Computed values

At the DFT (PBEsol) level, Hf2ZrInC (space group P4/mmm, #123) shows a compression modulus of 151 GPa.
According to PET-OMat-S (machine-learned potential), Ba3Sr3P3I2Cl (space group Cm, #8) has a compression modulus of 26 GPa.
At the DFT (PBEsol) level, AlIn3Si2S2 (space group C2, #5) shows a compression modulus of 56 GPa.
At the Stillinger-Weber (force field) level, Hg5S3Te2 (space group R3m, #160) shows a compression modulus of 53 GPa.
According to PET-MAD-S 1.6 (machine-learned potential), BaLaPd2Ga2 (space group P-3m1) has a compression modulus of 62 GPa.
According to DFT (PBEsol), Cu2HgSnSe2Te2 (space group Fmm2, #42) has a compression modulus of 56 GPa.
According to PET-OMat-S (machine-learned potential), NiSnGe (space group F-43m, #216) has a compression modulus of 92 GPa.
According to MEAM (force field), MnFe2 (space group Cmcm, #63) has a compression modulus of 150 GPa.
According to DFT (PBEsol), Hg2Be4S3Se3 (space group P3m1, #156) has a compression modulus of 71 GPa.
According to DFT (PBEsol), BaAgIBr2 (space group C2/m, #12) has a compression modulus of 24 GPa.
According to DFT (PBEsol), ScInS2 (space group R3m, #160) has a compression modulus of 52 GPa.
At the MACE-MPA-0 (machine-learned potential) level, Pb2HfO4 (space group P42/mbc) shows a compression modulus of 51 GPa.
At the PET-MAD-S 1.6 (machine-learned potential) level, HfMoN2 (space group Pnnm, #58) shows a compression modulus of 301 GPa.
According to r2SCAN+rVV10, TiGeS2Se2 (space group P-3m1, #164) has a compression modulus of 39 GPa.
According to MACE-MPA-0 (machine-learned potential), SrMgCu2 (space group R-3m) has a compression modulus of 35 GPa.
According to DFT (PBEsol), Sr3Sc2O5Te (space group P4/mmm) has a compression modulus of 89 GPa.
At the r2SCAN+D3(BJ) level, Ti4S5Te3 (space group P3m1, #156) shows a compression modulus of 36 GPa.
According to DFT (PBEsol), CsRb2AsF6 (space group R3) has a compression modulus of 25 GPa.
According to DFT (PBEsol), AlWN3 (space group P21/m, #11) has a compression modulus of 55 GPa.
At the MACE-MPA-0 (machine-learned potential) level, In2Al4Sb3As3 (space group P3m1, #156) shows a compression modulus of 50 GPa.
According to DFT (PBEsol), Pt2P3N (space group P21, #4) has a compression modulus of 198 GPa.
At the DFT (PBEsol) level, Ba3Cr2S6 (space group I4/mmm) shows a compression modulus of 57 GPa.
At the DFT (PBEsol) level, LaYNiCu (space group Amm2) shows a compression modulus of 65 GPa.
At the DFT (PBEsol) level, Sc2SbSe (space group R3m, #160) shows a compression modulus of 76 GPa.
According to GFN1-xTB (tight binding), Ga6P3As2Sb (space group P-4m2, #115) has a compression modulus of 63 GPa.
According to PET-OMat-S (machine-learned potential), SrCu4P2 (space group R-3m, #166) has a compression modulus of 90 GPa.
According to PET-MAD-S 1.6 (machine-learned potential), zinc germanium nitride (space group R3m, #160) has a compression modulus of 160 GPa.
According to HSE06 hybrid DFT, Al3InTe4 (space group Pm-3m) has a compression modulus of 56 GPa.
According to PET-OMat-S (machine-learned potential), AuInSn2 (space group P4/mmm, #123) has a compression modulus of 54 GPa.
According to r2SCAN meta-GGA, SrSnS2 (space group P21/m, #11) has a compression modulus of 42 GPa.
According to rVV10, Ti4Ta4SeS3 (space group I4mm) has a compression modulus of 73 GPa.
At the MACE-MPA-0 (machine-learned potential) level, In5NP2As2 (space group R3m) shows a compression modulus of 66 GPa.